DFT results

Calculations on Mg2TiIr2 (Cmmm, #65) with DFT (r2SCAN) yield a field gradient Vzz (Ir) of 3.30 ×10²¹ V/m², a field gradient's asymmetry (Ir) of 0.16, a quadrupole coupling size (Ir) of 65.2 MHz and a highest NQR line (Ir) of 32.7 MHz. Calculations on CoPt5Sb (P4/mmm, #123) with r²SCAN + SOC yield an orbital moments (spins along a, Co) of 0.064 μB and an orbital moments (spins along c, Co) of 0.053 μB.